{"compound": "a-In-Zn-O (cation ratio In:Zn = 1:1)", "system": "In atom (bonded to 5 O; to 6 O without the defect; 3.53 Å from the defect) at an O vacancy (charge +2; the missing O was bonded to 3 In and 1 Zn; nearest metals In at 2.0 Å, Zn at 2.2 Å, In at 2.4 Å, In at 2.5 Å and In at 3.5 Å)", "method": "r²SCAN", "remark": "such values missed their lab check, which had only other elements; a learned potential made the glass; the sign means little, as η is near 1", "C_Q(¹¹⁵In) [MHz]": 186, "ηQ": 0.93}
{"compound": "a Si dangling bond (backed by one Ge, one O and one Si) near the interface of SiO2 on Si0.5Ge0.5(001) strained to Si", "system": "0.7 Å into the Si0.5Ge0.5 from interface 2, total charge 0, reaction: Si-H + H2O → Si-OH + H2", "method": "r2SCAN + transition-state theory with a kT/h prefactor", "remark": "one path at one site in one model; an end point may not be fully relaxed; not checked against measurements", "common logarithm of the forward rate coefficient in s⁻¹, with zero-point correction, at 125 °C": -4.5, "common logarithm of the forward rate coefficient in s⁻¹, with zero-point correction, at 400 °C": 2.9, "base-10 logarithm of the reverse rate constant (s⁻¹) including zero-point energy at 125 °C": -5.1, "base-10 logarithm of the reverse rate constant (s⁻¹) including zero-point energy at 400 °C": 2.5}
{"compound": "Ti2AlC", "space_group": "P63/mmc", "system": "Li migration by the vacancy mechanism, on Al's site, paired with a vacancy of Al", "method": "optB86b-vdW on r2SCAN geometries", "remark": "the same calculation in r2SCAN missed its lab check; a structure wasn't relaxed in its final electronic state; diffusion in real samples may be far faster", "activation energy of diffusion with equilibrium vacancies, referenced to bulk Al [eV]": 3.75}
{"compound": "monoclinic ZrO2", "space_group": "P21/c", "system": "Fe on Zr's site, charge -2, spin 2, about C1 symmetry, nucleus: Zr with 7 O at 1.96 to 2.34 Å, 3.87 Å from the atom with the most spin", "method": "HSE06", "remark": "hardly checked against measurements for such a metal; the isotropic part is numerically unsure by about 3 MHz; the isotropic part lacks core polarization", "isotropic component of the ⁹¹Zr hyperfine tensor [MHz]": -1.67}
{"compound": "bare W(100)", "system": "one impact of a neutral 8 eV He atom, incident along the normal, on a line that passes 1.29 Å from W at the top and 1.64 Å from W at the top, slab at 0 K", "method": "RPBE molecular dynamics", "remark": "not checked against measurements; the slab relaxed to another structure in this functional; one trajectory, not a mean", "final count N_broken of broken slab bonds": 0.00}
{"compound": "isolated slab with 8 metal-atom layers built from bulk P42/nmc Hf0.5Zr0.5O2 in the (100) orientation", "system": "indexed using lattice parameters 3.6, 3.6 and 5.2 Å, alternating planes of hafnium and zirconium, uptake of 3 NH3 per 37 Å² cell on each face", "method": "r2SCAN+rVV10", "remark": "not checked against measurements; some molecules are loosely bound and turn easily; sensitive to the arrangement of H; the k-mesh can miss a band edge", "EA (bulk band edge, mean of both faces) [eV]": 0.70}
{"compound": "hydroxylated β-Ga2O3(010), with 5.8 terminal OH and 5.8 bridging OH per nm²", "system": "reaction O-SnMe(NMe2)2* + H2O → O-SnMe(NMe2)(OH)* + HNMe2 (co-reactant's ligand exchange; following O-H* + SnMe(NMe2)3 → O-SnMe(NMe2)2* + HNMe2; the grafted Sn is bonded to one O and one OH of the surface), 1.37 nm² cell", "method": "r2SCAN+rVV10", "Sn-O bond length of the newly formed bond in the product [Å]": 2.38, "H-O bond length of the newly formed bond in the product [Å]": 0.96}
{"compound": "elementary step P(CH3)2* → PCH3* + CH3* over Al/Cu-terminated η2-CuAl(001) with lattice axes ordered b < c < a", "method": "rev-vdW-DF2", "phosphorus-carbon distance in the activated complex (bond being broken) [Å]": 2.22, "ν_imag of the transition state (magnitude, slab frozen) [cm^-1]": 341, "net QTAIM charge on the adsorbate in the transition state [e]": -1.03, "ZPE correction to the forward barrier [eV]": -0.08}